Simulation summary

crystal & space group & lab value & theory & result \\
\hline
γ-BaAlF5 & P21 & BaAlF5 (α, orthorhombic, P212121): density 4.53 g/cm³ (powder) & DFT (r2SCAN) & ρ 4.59 g cm⁻³; decomposition energy (negative if stable) 9 meV per atom; cohesion energy 5.49 eV atom⁻¹ \\
chalcopyrite AgAlSe2 & I-42d & density 5.07 g/cm³ (chalcopyrite, X-ray) & DFT (r2SCAN) & ρ 4.95 g cm⁻³; decomposition energy (negative if stable) -50 meV per atom; cohesion energy 3.62 eV atom⁻¹ \\
La4As3 & I-43d & - & DFT-PBEsol & ρ 6.92 g cm⁻³; decomposition energy (negative if stable) -29 meV per atom; DOS(E_F) 1.02 per eV per atom \\
Y2GaGe2 & Immm & - & DFT (r2SCAN) & ρ 6.06 g cm⁻³; decomposition energy (negative if stable) 37 meV per atom; cohesion energy 4.57 eV atom⁻¹; DOS(E_F) 0.44 per eV per atom \\
CaFe2O4-type BaDy2O4 & - & - & DFT (r2SCAN) & ρ 8.04 g cm⁻³; decomposition energy (negative if stable) -26 meV per atom \\
Ba2CaPt3O6 & Fmmm & - & DFT (r2SCAN) & ρ 8.58 g cm⁻³; decomposition energy (negative if stable) 32 meV per atom; cohesion energy 5.18 eV atom⁻¹ \\
Ti3VO & Pm-3m & - & DFT (r2SCAN) & ρ 5.09 g cm⁻³; decomposition energy (negative if stable) 92 meV per atom; cohesion energy 5.45 eV atom⁻¹; DOS(E_F) 0.51 per eV per atom \\
Au2In2TeSe3 & C2 & - & r2SCAN+rVV10 & ρ 7.40 g cm⁻³; decomposition energy (negative if stable) 104 meV per atom; cohesion energy 3.25 eV atom⁻¹ \\
Na2Co(CO3)2 & R-3 & - & r2SCAN+rVV10 & ρ 3.33 g cm⁻³; decomposition energy (negative if stable) 5 meV per atom; cohesion energy 5.30 eV atom⁻¹ \\
InSbTe3 & P21/m & - & r2SCAN+rVV10 & ρ 6.26 g cm⁻³; decomposition energy (negative if stable) 46 meV per atom; cohesion energy 2.82 eV atom⁻¹ \\
Ba4Y2O7 & P21/c & - & DFT (r2SCAN) & ρ 5.63 g cm⁻³; decomposition energy (negative if stable) 87 meV per atom; cohesion energy 5.91 eV atom⁻¹ \\
Sr23Hf4VO32 & Cmmm & - & r2SCAN0 & ρ 5.40 g cm⁻³; decomposition energy (negative if stable) 40 meV per atom \\
Ga2GeTe2 & P3m1 & - & r2SCAN+D4 & ρ 5.36 g cm⁻³; decomposition energy (negative if stable) 2 meV per atom \\
Ba3Te4O11 & P-1 & - & r2SCAN+rVV10 & ρ 5.60 g cm⁻³; decomposition energy (negative if stable) -12 meV per atom; cohesion energy 4.67 eV atom⁻¹ \\
Al2S3 & Cc & Al2S3 (P61): cohesive energy 4.59 eV per atom (heats of formation); Al2S3 (hexagonal, P63mc): density 2.37 g/cm³ & r2SCAN+rVV10 & ρ 2.34 g cm⁻³; decomposition energy (negative if stable) 24 meV per atom; cohesion energy 4.58 eV atom⁻¹ \\
RbAg3Al2 & Cmcm & - & DFT (r2SCAN) & ρ 5.58 g cm⁻³; decomposition energy (negative if stable) -22 meV per atom; cohesion energy 2.85 eV atom⁻¹; DOS(E_F) 0.27 per eV per atom \\
ZnSnF4 & Pnna & - & r2SCAN+rVV10 & ρ 5.32 g cm⁻³; decomposition energy (negative if stable) 23 meV per atom; cohesion energy 3.96 eV atom⁻¹ \\
MgGaVO4 & P4122 & - & r2SCAN+U & ρ 4.81 g cm⁻³; decomposition energy (negative if stable) -11 meV per atom \\
Rb2InGe4As7 & Cm & - & DFT (r2SCAN) & ρ 4.57 g cm⁻³; decomposition energy (negative if stable) -1 meV per atom; cohesion energy 3.12 eV atom⁻¹ \\
moganite-type AlPO4 & P2/c & AlPO4 (berlinite (trigonal), P3121): density 2.63 g/cm³ (from lattice parameters) & DFT (r2SCAN) & ρ 2.62 g cm⁻³; decomposition energy (negative if stable) -78 meV per atom; cohesion energy 5.91 eV atom⁻¹ \\
ZnInAsTe & R3m & - & DFT (r2SCAN) & ρ 5.56 g cm⁻³; decomposition energy (negative if stable) 10 meV per atom; cohesion energy 2.72 eV atom⁻¹ \\
NaInSe2 & I-42d & - & r2SCAN+rVV10 & ρ 4.18 g cm⁻³; decomposition energy (negative if stable) 41 meV per atom; cohesion energy 3.27 eV atom⁻¹ \\
Hf2TaSi2 & P4/mbm & - & DFT (r2SCAN) & ρ 11.56 g cm⁻³; decomposition energy (negative if stable) -28 meV per atom; cohesion energy 6.86 eV atom⁻¹; DOS(E_F) 0.31 per eV per atom \\
Pr3Ni6Si2 & Im-3m & - & DFT (r2SCAN) & ρ 7.72 g cm⁻³; decomposition energy (negative if stable) 55 meV per atom; DOS(E_F) 0.42 per eV per atom \\